| compound | space group | theory | result |
|---|---|---|---|
| C₈H₁₂BrN₃O₃S | P2₁ | r2SCAN+rVV10 | number of 2p electrons per nitrogen atom in filled states 3.4; nitrogen 2p band centre (filled states only, valence band top at zero) -6.12 eV; number of 3p electrons per sulfur atom in filled states 4.0; sulfur 3p band centre (filled states only, valence band top at zero) -2.17 eV; number of 4p electrons per bromine atom in filled states 5.7; bromine 4p band centre (filled states only, valence band top at zero) -0.68 eV |
| LaNiSi₃ | Cmmm | r2SCAN meta-GGA | number of 5d electrons per lanthanum atom in filled states 2.5; normalized first moment of the occupied La 5d projected density of states about EF -2.81 eV; number of 4f electrons per lanthanum atom in filled states 0.2; normalized first moment of the occupied La 4f projected density of states about EF -2.06 eV; number of 3d electrons per nickel atom in filled states 8.9; normalized first moment of the occupied Ni 3d projected density of states about EF -2.41 eV |
| cubic hafnia | Fm-3m | r2SCAN meta-GGA | number of 5d electrons per hafnium atom in filled states 1.6; hafnium 5d band centre (filled states only, valence band top at zero) -3.99 eV; number of 2p electrons per oxygen atom in filled states 5.0; oxygen 2p band centre (filled states only, valence band top at zero) -2.86 eV |
| SrCrN2 | Cmce | r2SCAN meta-GGA | number of 3d electrons per chromium atom in filled states 4.4; normalized first moment of the occupied Cr 3d projected density of states about EF -3.76 eV; number of 2p electrons per nitrogen atom in filled states 4.3; normalized first moment of the occupied N 2p projected density of states about EF -4.39 eV |
| BiO₇P₂ | P2₁ | r2SCAN meta-GGA | number of 6s electrons per bismuth atom in filled states 1.6; normalized first moment of the occupied Bi 6s projected density of states about EF -8.46 eV; number of 6p electrons per bismuth atom in filled states 1.1; normalized first moment of the occupied Bi 6p projected density of states about EF -5.92 eV; number of 3p electrons per phosphorus atom in filled states 1.1; normalized first moment of the occupied P 3p projected density of states about EF -5.93 eV |
| Sc2TiIr5B2 | P4/mbm | r2SCAN meta-GGA | number of 3d electrons per scandium atom in filled states 1.8; normalized first moment of the occupied Sc 3d projected density of states about EF -3.33 eV; number of 3d electrons per titanium atom in filled states 2.8; normalized first moment of the occupied Ti 3d projected density of states about EF -3.21 eV; number of 5d electrons per iridium atom in filled states 7.9; normalized first moment of the occupied Ir 5d projected density of states about EF -3.90 eV |
| zirconium(IV) sulfide | R-3m | r2SCAN+rVV10 | number of 4d electrons per zirconium atom in filled states 2.6; number of 3p electrons per sulfur atom in filled states 4.6; sulfur 3p band centre (filled states only, valence band top at zero) -2.29 eV |
| Ge₂Tc₄Th | Cmmm | r2SCAN meta-GGA | number of 4s electrons per germanium atom in filled states 1.3; normalized first moment of the occupied Ge 4s projected density of states about EF -9.30 eV; number of 4p electrons per germanium atom in filled states 2.9; normalized first moment of the occupied Ge 4p projected density of states about EF -3.40 eV |
| Ag₄Au₂Ga | P-1 | r2SCAN meta-GGA | number of 4d electrons per silver atom in filled states 9.8; normalized first moment of the occupied Ag 4d projected density of states about EF -4.86 eV; number of 5d electrons per gold atom in filled states 9.7; normalized first moment of the occupied Au 5d projected density of states about EF -4.54 eV; number of 4s electrons per gallium atom in filled states 1.5; normalized first moment of the occupied Ga 4s projected density of states about EF -6.34 eV |
| Ag₂HgS₄Sn | Pmn2₁ | r2SCAN+rVV10 | number of 4d electrons per silver atom in filled states 9.8; silver 4d band centre (filled states only, valence band top at zero) -3.13 eV; number of 5d electrons per mercury atom in filled states 10; mercury 5d band centre (filled states only, valence band top at zero) -6.80 eV; number of 5s electrons per tin atom in filled states 1.2; tin 5s band centre (filled states only, valence band top at zero) -8.97 eV |
| Ca₅In₆Y | Immm | r2SCAN meta-GGA | number of 4d electrons per yttrium atom in filled states 2.1; normalized first moment of the occupied Y 4d projected density of states about EF -2.02 eV; number of 5s electrons per indium atom in filled states 1.5; normalized first moment of the occupied In 5s projected density of states about EF -5.41 eV; number of 5p electrons per indium atom in filled states 2.6; normalized first moment of the occupied In 5p projected density of states about EF -1.71 eV |
| CsInNpF6 | P312 | r2SCAN+U | number of 5p electrons per cesium atom in filled states 6.0; cesium 5p band centre (filled states only, valence band top at zero) -6.81 eV; number of 5s electrons per indium atom in filled states 1.9; indium 5s band centre (filled states only, valence band top at zero) -1.22 eV; number of 5p electrons per indium atom in filled states 0.3; indium 5p band centre (filled states only, valence band top at zero) -4.16 eV |